We ran HISS on rhombohedral double perovskite Ba2BiSbO6 and found that its frequency of the lowest Γ-point optical mode (negative values denote imaginary frequencies) is 20.50 1/cm.

When hexagonal BaMgOPo (P63mc) is calculated with PBEsol, the frequency of the lowest Γ-point optical mode (negative values denote imaginary frequencies) is 38.28 1/cm.

When orthorhombic TaPd2 (Immm) is calculated with HSE06, the frequency of the lowest Γ-point optical mode (negative values denote imaginary frequencies) is 122.6 1/cm.

We ran PBEsol on LaCuO3 (R-3c) and found that its frequency of the lowest Γ-point optical mode (negative values denote imaginary frequencies) is 52.05 1/cm.

We ran LDA on HfTe (I41md) and found that its frequency of the lowest Γ-point optical mode (negative values denote imaginary frequencies) is 94.09 1/cm.

We ran PET-OMat-S (machine-learned potential) on TaNb2VC4 (P3m1) (on the lattice of TaNb2SiC4) and found that its frequency of the lowest Γ-point optical mode (negative values denote imaginary frequencies) is 57.05 1/cm.

We ran vdW-DF on Tl3H2F (I4/mmm) and found that its frequency of the lowest Γ-point optical mode (negative values denote imaginary frequencies) is -307.5 1/cm.

When pyrite-type SiN2 is calculated with LDA, the frequency of the lowest Γ-point optical mode (negative values denote imaginary frequencies) is 408.4 1/cm.

We ran MACE-MPA-0 (machine-learned potential) on orthorhombic Sc3Pt2Al (Immm) and found that its frequency of the lowest Γ-point optical mode (negative values denote imaginary frequencies) is 53.46 1/cm.

We ran HSE06 on SrBiSe3 (C2/m) and found that its frequency of the lowest Γ-point optical mode (negative values denote imaginary frequencies) is 43.79 1/cm.

When tetragonal Ta3ZrW2 (P4/mmm) (+1% strain applied along the [001] axis) is calculated with PBEsol, the frequency of the lowest Γ-point optical mode (negative values denote imaginary frequencies) is 63.93 1/cm.

We ran PBEsol on BeZn2S3 (Imm2) (at 6 GPa) and found that its frequency of the lowest Γ-point optical mode (negative values denote imaginary frequencies) is 88.45 1/cm, its mean high-frequency relative permittivity is 5.916 and its static refractive index n(0) averaged over directions is 2.432.

We ran r²SCAN on rhombohedral In2S3 (R-3) and found that its frequency of the lowest Γ-point optical mode (negative values denote imaginary frequencies) is 64.27 1/cm.

When L21 MnFe2Si (under biaxial strain of -1.6% in the (110) plane) is calculated with HSE06 (remark: doubtful), the frequency of the lowest Γ-point optical mode (negative values denote imaginary frequencies) is -741.4 1/cm.

We ran vdW-DF-C09 on hexagonal TiSn (P63/mmc) (constrained to the TiGe lattice) and found that its frequency of the lowest Γ-point optical mode (negative values denote imaginary frequencies) is 161.9 1/cm.

When rhombohedral Ta2PtGa3 (R-3m) is calculated with r²SCAN, the frequency of the lowest Γ-point optical mode (negative values denote imaginary frequencies) is 32.72 1/cm.

We ran r²SCAN on monoclinic Na2ZnGeS3Te (Cm) (constrained to the Ag2ZnGeS3Te lattice) and found that its frequency of the lowest Γ-point optical mode (negative values denote imaginary frequencies) is 39.80 1/cm.

When trigonal TiMoS2Te2 (P3m1) is calculated with HSE06+D3(BJ), the frequency of the lowest Γ-point optical mode (negative values denote imaginary frequencies) is 35.88 1/cm.

When tetragonal VNO5 (P4/nmm) is calculated with PBEsol+U+D3(BJ)-ATM, the frequency of the lowest Γ-point optical mode (negative values denote imaginary frequencies) is -146.0 1/cm, the mean high-frequency relative permittivity is 5.286 and the static refractive index n(0) averaged over directions is 2.299.

When cubic VGe (P213) (constrained to the RuGe lattice) is calculated with PET-MAD-S 1.6 (machine-learned potential), the frequency of the lowest Γ-point optical mode (negative values denote imaginary frequencies) is 115.3 1/cm.

We ran GAM on Li3VO4 (I-42m) and found that its frequency of the lowest Γ-point optical mode (negative values denote imaginary frequencies) is 237.7 1/cm, its mean high-frequency relative permittivity is 3.122, its static refractive index n(0) averaged over directions is 1.767 and its optical birefringence (extraordinary minus ordinary) is -0.001.

We ran r²SCAN on trigonal HfHgSe2 (P3m1) and found that its frequency of the lowest Γ-point optical mode (negative values denote imaginary frequencies) is 10.20 1/cm.

We ran HSE06 on tetragonal Ta4NiCo (I422) (uniaxial ε_[001] = +1.5%, ε⊥ = 0) and found that its frequency of the lowest Γ-point optical mode (negative values denote imaginary frequencies) is -40.11 1/cm.

When rhombohedral In3GaSe4 (R3m) (+1.6% strain applied along the [11-20] axis) is calculated with rVV10, the frequency of the lowest Γ-point optical mode (negative values denote imaginary frequencies) is 17.88 1/cm.